Simulation summary

formula & system & functional & remark & molecular ΔE_ads (negative for binding) [eV] \\
\hline
amorphous Ta2O5 with 4.7×10¹⁴ OH/cm² & tricarbonyl(trimethylenemethane)ruthenium adsorbed on a full inhibitor layer of ethanol (bound by EtOH + OH* → C2H5O* + H2O; 4.7 per nm²), 1.27 nm² periodic slab model & r²SCAN+rVV10 & not checked against measurements; one patch of a glass that a learned potential made; the slab has a lower form & -0.52 \\
clean Cu(111) surface & tricarbonyl(trimethylenemethane)ruthenium adsorbed on a full inhibitor layer of methanesulfonic acid (bound by MeSO3H → CH3SO3* + ½ H2; 5.4 per nm²), 1.48 nm² periodic slab model & r²SCAN+rVV10 & not checked against measurements; the reference layer relaxed to a lower form & -0.50 \\